Computed values

According to harmonic transition-state theory on RPBE//rev-vdW-DF2, the reaction Ru(C2H5)Cp(CO)2* + H* → RuCp(CO)2* + C2H6* on Ru(10-15) (remark: an adsorbate's ring lies on the surface, and has nearly left its metal; a much lower path may exist) has a base-10 logarithm of the per-site reverse rate constant in s⁻¹ at 300 °C and unit coverages of -15.1.